DFT results

We ran DFT-r2SCAN on the (001) surface of Au2Ag3 (Immm) (21.5 Å film) and found that its density of states within about 0.2 eV of the Fermi level is 0.250 states/eV per atom.
We ran DFT-PBEsol on Nb on the Cr site in CrCo3 (Pm-3m, #221) (1 in 8) and found that its lattice constant a is 3.460 Å, its mean distance from the doped site to its 12 nearest neighbours is 2.516 Å and its change in volume per atom is 1.358 %.
We ran DD-PBE0 on Sn substituting for P in SrPS3 (P21/c) (25% Sn) and found that its computed widest gap near the Fermi level is 2.534 eV, its computed gap between filled and empty levels is 1.394 eV, its net spin moment of the cell is 1 μB and its largest spin moment on one atom is 0.109 μB.
We ran DFT-r2SCAN on a neutral Rh vacancy in YRhF6 (R-3, #148) (32-atom cell) and found that its mean outward shift of the defect site's first shell of neighbours is 0.519 Å and its largest shift of a host atom is 0.977 Å.
When RbKAu2S2 (Amm2, #38) is calculated with vdW-DF3-opt1 (remark: doubtful: it includes the strain energy of another functional's geometry), the formation energy is -0.81 eV per atom.
We ran DFT-HSE06 on a neutral Ge vacancy (site 1 of 3) in SnGe3C2 (P3m1, #156) (24-atom cell) and found that its density of states within about 0.4 eV of the Fermi level is 0.182 states/eV per atom.
When Ag on the Ru site in CrRuIr6 (P4/mmm, #123) (1 in 4) is calculated with DFT-r2SCAN, the lattice constant a is 5.412 Å, the lattice constant c is 3.830 Å, the mean distance from the doped site to its 12 nearest neighbours is 2.765 Å and the change in volume per atom is 0.571 %.
We ran DFT-PBEsol on a (100)-oriented LaNi2SnP surface (P4/nmm, #129) (6.4 Å film) and found that its density of states within about 0.2 eV of the Fermi level is 0.612 states/eV per atom.
We ran DFT-PBEsol on a (100)-oriented La5P4Sb surface (C2/m, #12) (12.4 Å film) and found that its work function is 2.80 eV.
We ran DFT-PBEsol on Cu2GeSe2Te (Imm2, #44) and found that its computed band gap is 0.00 eV.
We ran SevenNet-l3i5 (machine-learned potential) on a neutral As vacancy (next to 3 B and 1 Ga) in GaBAs2 (P3m1) (36-atom cell, from the pure elements) and found that its formation energy is 0.77 eV.
When neutral Ga on the Sb site (site 1 of 2) in Ga7As5Sb2 (P1, #1) (28-atom cell) is calculated with DFT-HSE06, the computed widest gap near the Fermi level is 0.218 eV and the computed gap between filled and empty levels is 0.000 eV.
When an ultrathin sheet of Hf2SnSe6 (P-31m, #162) (2 layers) is calculated with HSE06+D3, the electron affinity is 5.55 eV.
We ran DFT-r2SCAN on a (100)-oriented Ag2Zn8Ga surface (C2/m, #12) (13.4 Å film) and found that its density of states within about 0.2 eV of the Fermi level is 0.289 states/eV per atom.
When Sr3Rh4Zn2 (C2/m, #12) is calculated with DFT-r2SCAN, the shortest distance between two atoms is 2.530 Å.
We ran PET-OMat-S+D3(BJ) (machine-learned potential) on Ca3HfTi2Ir3Ga3 (Imm2, #44) and found that its shear modulus (Hill average) is 50.24 GPa, its Young's modulus (Hill average) is 133.7 GPa, its highest zone-centre vibration of the computed cell is 311.8 cm⁻¹, its energy of mixing from CaTiIrGa and CaHfIrGa in the F-43m structure is -1.500 meV/atom, its Poisson's ratio (Hill average) is 0.330 and its longitudinal speed of sound in a polycrystal is 4.488 km/s.
When V substituting for Nb in B-Nb2O5 (C2/c) (1 in 8) is calculated with DFT-PBEsol, the substitution energy is 1.60 eV.
We ran DFT (LDA) on CuIrS2 (P2_1/m, #11) (remark: doubtful) and found that its hole mass (harmonic mean over directions) is 0.765 m_e.
We ran DFT-PBEsol on Ge on the Ta site (site 2 of 2) in Bi4Ta2O11 (P-1, #2) (1 in 4) and found that its net spin moment of the cell is 0.998 μB and its largest spin moment on one atom is 0.136 μB.
When a (100)-oriented AgCu surface (P4/nmm, #129) (5.7 Å film) is calculated with DFT-r2SCAN, the computed band gap is 0.00 eV.
We ran DFT-HSE06 on a slab model of the (101) surface of Sc5Cu4Al (about 13 Å thick ({510} on the underlying cubic axes)) and found that its work function is 3.61 eV.
We ran DFT-PBEsol on L12 TmAl3 and found that its density of states within about 0.2 eV of the Fermi level is 2.610 states/eV per atom, its mean Fermi velocity is 0.980 10⁵ m/s, its spin polarisation near the Fermi level is -87.90 % and its largest spin moment on one atom is 1.335 μB.
When Sb on the Sn site (site 2 of 5) in Sn5Ge8Si (Cm, #8) (1 in 15) is calculated with DFT-HSE06, the computed gap between filled and empty levels is 0.000 eV.
When a neutral C vacancy (next to 6 Hf) in Hf3ZrC2Sn2 (P3m1, #156) (32-atom cell, from the pure elements) is calculated with MACE-MPA-0 (machine-learned potential), the formation energy is 3.28 eV.
We ran DFT-r2SCAN on a (101)-oriented Rb2TcCl2Br4 surface (I4/mmm, #139) (11.7 Å film) and found that its mean distance to the nearest neighbour is 2.668 Å, its distance between the film's outermost nuclei is 8.921 Å and its shortest distance between two atoms is 2.345 Å.
When Ir on the Ru site in W2RuNi (P4/mmm, #123) (1 in 8) is calculated with DFT-HSE06, the density of states within about 0.4 eV of the Fermi level is 0.402 states/eV per atom.
When the (0001) surface of Pt3In (P63/mmc) (4.6 Å film) is calculated with DFT-r2SCAN, the work function is 5.02 eV.
When a (010)-oriented Y6Bi5Te surface (C2/m, #12) (6.6 Å film) is calculated with DFT-r2SCAN, the mean distance to the nearest neighbour is 3.084 Å, the distance between the film's outermost nuclei is 4.778 Å and the shortest distance between two atoms is 3.007 Å.
When Ba4C2N4Br2ICl (P1, #1) is calculated with DFT-HSE06, the density is 4.126 g/cm³, the mean distance to the nearest neighbour is 2.256 Å, the lattice constant a is 5.648 Å, the lattice constant b is 8.734 Å, the lattice constant c is 9.246 Å and the mean distance from I to its 4 nearest neighbours is 3.414 Å.
When a sheet of Re2SeTe3 (P-1) (1 layer) is calculated with BEEF-vdW, the ionization potential is 4.99 eV.
When F substituting for N in Nb8N (P42/mnm) (1 in 4) is calculated with DFT-PBEsol, the density of states within about 0.4 eV of the Fermi level is 0.851 states/eV per atom.
When Zn3S2Se (I-4m2, #119) is calculated with N12-SX, the computed widest gap near the Fermi level is 3.083 eV and the computed gap between filled and empty levels is 3.083 eV.